| Formula | Symmetry | Theory | Result | measured |
|---|---|---|---|---|
| Ba2FeN2 | C2/m, no. 12 | r²SCAN+U and HSE06 | electronic permittivity 6.77; ionic permittivity 18.3; refractive index 2.60; birefringence 0.449; reflectance below the gap 0.198; electronic polarisability 16.9 Å³ per formula unit | - |
| Zn2AuGaTe4 | I-42m, no. 121 | hybrid DFT (HSE06) | electronic permittivity 9.13; refractive index 3.02; birefringence 0.037; reflectance below the gap 0.253; electronic polarisability 40.1 Å³ per formula unit | - |
| ZrO2 | Pnma, no. 62 | DFT (r2SCAN) | electronic permittivity 4.75; ionic permittivity 13.2; refractive index 2.18; birefringence 0.108; reflectance below the gap 0.138; electronic polarisability 4.70 Å³ per formula unit | ZrO2 (baddeleyite, P21/c): size of the birefringence 0.07 (greatest minus least index); ZrO2 (phase not stated): electronic permittivity 4.8 (refractive index squared), refractive index 2.19 |
| half-Heusler TaPtGa | - | hybrid DFT (HSE06) | electronic permittivity 16.9; refractive index 4.12; birefringence 0.000; reflectance below the gap 0.371; electronic polarisability 10.9 Å³ per formula unit | - |
| KP | P212121 | r²SCAN and r²SCAN+rVV10 | electronic permittivity 5.71; ionic permittivity 3.53; refractive index 2.39; birefringence 0.647; reflectance below the gap 0.168; electronic polarisability 7.93 Å³ per formula unit | - |
| SrMgZnF6 | P-31c, no. 163 | hybrid DFT (HSE06) | electronic permittivity 2.01; refractive index 1.42; birefringence 0.009; reflectance below the gap 0.030; electronic polarisability 7.52 Å³ per formula unit | - |
| SrCoTeO5 | C2/c | hybrid DFT (HSE06) | electronic permittivity 3.58; refractive index 1.89; birefringence 0.060; reflectance below the gap 0.095; electronic polarisability 12.0 Å³ per formula unit | - |
| CaSi(BO3)2 | R-3, no. 148 | hybrid DFT (HSE06) | electronic permittivity 2.89; refractive index 1.70; birefringence 0.092; reflectance below the gap 0.067; electronic polarisability 8.71 Å³ per formula unit | - |